{"compound": "CoIn₂PbO₆", "space_group": "R3", "method": "CHGNet 0.3.0 (machine-learned potential)", "elastic constant C44 [GPa]": 35.27, "Poisson's ratio (Hill)": 0.343, "speed of sound (longitudinal, polycrystalline) [km/s]": 4.584, "polycrystalline shear wave velocity [km/s]": 2.239, "Debye temperature (elastic) [K]": 317.8}
{"compound": "disodium hexachloropalladate", "space_group": "R-3", "method": "PET-MAD-S 1.6+D3(BJ) (machine-learned potential)", "elastic constant C44 [GPa]": 10.41, "Poisson's ratio (Hill)": 0.270}
{"compound": "V4C2InSn", "space_group": "P-6m2", "method": "DFT-HSE06", "elastic constant C44 [GPa]": 118.6}
{"compound": "ZrMo₇", "space_group": "P4/mmm", "method": "PET-MAD-S 1.6 (machine-learned potential)", "elastic constant C44 [GPa]": 70.95, "Poisson's ratio (Hill)": 0.290, "speed of sound (longitudinal, polycrystalline) [km/s]": 5.421, "polycrystalline shear wave velocity [km/s]": 2.950, "Debye temperature (elastic) [K]": 386.2}
{"compound": "Hf₅Al", "space_group": "P-62m", "method": "PET-MAD-S 1.6 (machine-learned potential)", "elastic constant C44 [GPa]": 59.12, "Poisson's ratio (Hill)": 0.236, "speed of sound (longitudinal, polycrystalline) [km/s]": 3.771, "polycrystalline shear wave velocity [km/s]": 2.217, "Debye temperature (elastic) [K]": 263.9}
{"compound": "ordered ScZr₀.₅Ti₀.₅Co₂", "space_group": "P4/mmm", "method": "MACE-MPA-0 (machine-learned potential)", "elastic constant C44 [GPa]": 45.57, "Poisson's ratio (Hill)": 0.334, "speed of sound (longitudinal, polycrystalline) [km/s]": 5.634, "polycrystalline shear wave velocity [km/s]": 2.812, "Debye temperature (elastic) [K]": 381.6}
{"compound": "HfAlN", "space_group": "P4/nmm", "method": "PET-OMat-S (machine-learned potential)", "elastic constant C44 [GPa]": 89.12, "Poisson's ratio (Hill)": 0.279, "speed of sound (longitudinal, polycrystalline) [km/s]": 5.556, "polycrystalline shear wave velocity [km/s]": 3.075, "Debye temperature (elastic) [K]": 432.8}
{"compound": "Ag2FeCuP2O8", "space_group": "P-4", "method": "DFT-PBEsol", "elastic constant C44 [GPa]": 22.88, "largest on-site spin moment [μB]": 3.537, "Poisson's ratio (Hill)": 0.419}
{"compound": "Cs₃SbF₆", "space_group": "R3", "method": "SevenNet-l3i5 (machine-learned potential)", "elastic constant C44 [GPa]": 6.35, "Poisson's ratio (Hill)": 0.359, "speed of sound (longitudinal, polycrystalline) [km/s]": 2.683, "polycrystalline shear wave velocity [km/s]": 1.259, "Debye temperature (elastic) [K]": 144.9}
{"compound": "Sc2Ir3Sn2", "space_group": "R3m", "method": "MACE-MPA-0 (machine-learned potential)", "elastic constant C44 [GPa]": 59.41, "Poisson's ratio (Hill)": 0.313, "speed of sound (longitudinal, polycrystalline) [km/s]": 4.431, "polycrystalline shear wave velocity [km/s]": 2.311, "Debye temperature (elastic) [K]": 290.6}
{"compound": "Mg₃PtPd₈", "space_group": "R-3m", "method": "PET-OMAD-S (machine-learned potential)", "elastic constant C44 [GPa]": 23.18, "Poisson's ratio (Hill)": 0.371, "speed of sound (longitudinal, polycrystalline) [km/s]": 4.615, "polycrystalline shear wave velocity [km/s]": 2.087, "Debye temperature (elastic) [K]": 274.2}
{"compound": "Ti₃Co₄Rh", "space_group": "R-3m", "method": "PET-OMat-S (machine-learned potential)", "elastic constant C44 [GPa]": 51.72, "Poisson's ratio (Hill)": 0.374, "speed of sound (longitudinal, polycrystalline) [km/s]": 5.618, "polycrystalline shear wave velocity [km/s]": 2.519, "Debye temperature (elastic) [K]": 361.8}
{"compound": "ordered In₀.₅Ga₀.₅As₀.₂₅Sb₀.₇₅", "space_group": "R-3m", "method": "DFT-PBEsol", "elastic constant C44 [GPa]": 34.91, "Poisson's ratio (Hill)": 0.338, "speed of sound (longitudinal, polycrystalline) [km/s]": 3.651, "polycrystalline shear wave velocity [km/s]": 1.809, "Debye temperature (elastic) [K]": 209.3}
{"compound": "Mn₂FeSn", "space_group": "P4/mmm", "method": "MACE-MPA-0 (machine-learned potential)", "elastic constant C44 [GPa]": 83.59, "Poisson's ratio (Hill)": 0.272, "speed of sound (longitudinal, polycrystalline) [km/s]": 4.700, "polycrystalline shear wave velocity [km/s]": 2.631, "Debye temperature (elastic) [K]": 357.4}
{"compound": "Hf₄Ru₅Li", "space_group": "P4/mmm", "method": "MACE-MPA-0 (machine-learned potential)", "elastic constant C44 [GPa]": 60.40, "Poisson's ratio (Hill)": 0.285, "speed of sound (longitudinal, polycrystalline) [km/s]": 4.601, "polycrystalline shear wave velocity [km/s]": 2.523, "Debye temperature (elastic) [K]": 330.6}
{"compound": "Ni₈Ge", "space_group": "I4/mmm", "method": "SevenNet-l3i5 (machine-learned potential)", "elastic constant C44 [GPa]": 101.5, "Poisson's ratio (Hill)": 0.346, "speed of sound (longitudinal, polycrystalline) [km/s]": 5.638, "polycrystalline shear wave velocity [km/s]": 2.734, "Debye temperature (elastic) [K]": 410.5}